TPSS predicts that NbLiO3 [R3] (R3 site ordering, fraction of unlike pairs = 43%) (remark: doubtful: it includes the strain energy of another functional's geometry) has an energy relative to the R3c order of 135.5 meV/atom.

PBE gives GaScO3 [R32] (R32 site ordering, fraction of unlike pairs = 75%) (remark: doubtful: it includes the strain energy of another functional's geometry) an energy relative to the R3c order of 4.865 meV/atom.